The band of the Si-H stretch of SiH2 bonded to Cl and Ge (2 modes per cell) at the reacting site before the step SiH2Cl* → SiH* + HCl(g) (at two bonded surface atoms (Ge-SiH2Cl and Ge-H)) on Si(110) with adsorbed H covering the rest of the surface (computational cell 1.3 nm² in area) was studied in PBEsol (remark: not checked against measurements), where its infrared band strength per cell for out-of-plane polarisation equals 3.2 km/mol. Within binary-encounter-Bethe (BEB) theory on Hartree-Fock orbitals with an ωB97M-V threshold, gaseous AlCp (name: (cyclopentadienyl)aluminium) (remark: not checked against measurements) is found to have a total EI cross section (10 eV) of 0.970 Å², a total EI cross section (12 eV) of 2.38 Å², a total EI cross section (15 eV) of 4.11 Å², a total EI cross section (20 eV) of 7.01 Å², a total EI cross section (30 eV) of 11.0 Å² and a total EI cross section (50 eV) of 13.8 Å². Within transition-state theory on ωB97M-V//r2SCAN+rVV10, tetrakis(tert-butoxo)hafnium adsorbed on a full inhibitor layer of acetylacetone (enol) (bound by Hacac + NH2* → C5H7O2* + NH3; 3.4 per nm²), less one molecule per cell, on amorphous Si3N4 film surface with NH2 and NH site densities of 4.3 and 4.3 nm⁻², respectively (1.16 nm² of surface per supercell) (remark: not checked against measurements; crowded by its periodic images; one patch of a glass that a learned potential made; the slab has a lower form; with estimated vibrations) is found to have an activation energy of non-dissociative desorption at 250 °C (Arrhenius) of 1.55 eV, a log10(k_des/s⁻¹) for molecular desorption at 150 °C of 5.5, a log10(k_des/s⁻¹) for molecular desorption at 250 °C of 9.0 and a log10(k_des/s⁻¹) for molecular desorption at 350 °C of 11.4. Within rev-vdW-DF2//r2SCAN+rVV10, dichlorodimethylsilane adsorbed on clean Ru(0001) surface (1.01 nm² of surface per supercell) (remark: this method missed its lab check on desorption) is found to have an adsorption energy for molecular (undissociated) adsorption, negative if favourable of -0.67 eV. the aqueous cleavage of the Si-Cl bond of SiCl3-Cl by HF (3 further explicit waters, etchant at 1 mol/L, associative path) was studied in DLPNO-CCSD(T)/CBS//B3LYP-D4 plus ωB97M-V/SMD solvation (remark: this method missed its lab check), where its free energy of activation ΔG_act (25 °C, max. rise from reactants or any prior minimum) equals 68.9 kJ mol⁻¹ and its log10 of the per-bond transition state theory rate in s⁻¹ at 25 °C in 1 M etchant equals 0.7. Within r2SCAN, the N–Cu complex (N_O–Cu_i) in quartz (silicon dioxide) (P3221) (ground-state structure at each charge state q) (remark: one charge would lose its carrier to a band; not checked against measurements) is found to have a (2+/+) thermodynamic transition level above the valence band edge of -0.05 eV, a pressure coefficient of the (+2/+1) charge transition level with respect to the valence band edge of 51 meV/GPa and a pressure dependence of the (+2/+1) level depth below EC, d(EC − ET)/dP of 42 meV/GPa. Within r2SCAN+rVV10 with HSE06 band edges, substitutional I on the P site (IP) in cubic indium(III) phosphide (F-43m) (under the most favourable growth conditions for the dopant, Δμ_I = -1.06 eV and Δμ_P = -0.71 eV relative to the elemental phases) (remark: not converged with the cell's size; not checked against measurements) is found to have a formation energy in the +2 charge state with the Fermi level at the valence band maximum of -0.32 eV and a defect formation energy E^f for a mid-gap Fermi level of 1.09 eV. Within r2SCAN-D4//ωB97X-D3(BJ), the gas-phase silylation reaction SiHCl3 + Si2H6 → SiH3SiHCl2 + SiH3Cl (remark: not checked against measurements) is found to have an enthalpy barrier at 298 K with respect to the free reactants on the singlet potential energy surface of 228.9 kJ mol⁻¹. Within scalar-relativistic ωB97M-V, the nickel–copper neutral-atom pair in isolation (lowest-energy electronic solution found, vs. two non-interacting atoms) (remark: not checked against measurements) is found to have a pair potential V(r) at r = 0.6 Å of 654.8 eV, a pair potential V(r) at r = 0.7 Å of 381.1 eV, a pair potential V(r) at r = 0.8 Å of 230.2 eV, a pair potential V(r) at r = 0.9 Å of 138.7 eV, a pair potential V(r) at r = 1 Å of 83.24 eV and a pair potential V(r) at r = 1.1 Å of 50.24 eV. Within r2SCAN+rVV10, a free-standing (110) slab of tetragonal (P42/nmc) ZrO2 with 6 cation layers (Miller indices referred to a 3.6 × 3.6 × 5.2 Å cell, 1 NH3 adsorbed per 26 Å² surface cell on each side) (remark: not checked against measurements; it may have no barrier to the lower form; only metastable) is found to have a magnitude of the in-plane cation–anion polar displacement at the film center of 0.022 Å and an out-of-plane polar displacement of cations relative to anions at the film centre (magnitude) of 0.004 Å. Within PBE0-D3(BJ), the gas-phase reaction Ir(Me-amd)(CO)2 → Ir(Me-amd)(CO) + CO (Me-amd: N,N'-dimethylacetamidinato) (remark: not checked against measurements) is found to have a reaction enthalpy for bond cleavage at 298 K of 292.7 kJ mol⁻¹ and a ΔS_rxn at 298 K and 1 bar of 160 J/(mol K). The reaction Si2H5* → SiH* + SiH4(g) (elimination from an adsorbed fragment; the group's SiH3 leaves with one of its own H atoms) at the two atoms of one dimer (Ge-Si2H5 and Ge-H) on Si(001)-(2×1) with all other surface sites capped by H (slab model with a 2.36 nm² lateral cell) was studied in HSE06-D3(BJ)//r2SCAN+rVV10 (remark: not checked against measurements), where its activation energy from the start of the reaction path equals 1.89 eV, its reverse barrier from an intermediate equals 0.11 eV and its overall energy barrier including desorption (largest rise from any state to a later one) equals 2.10 eV.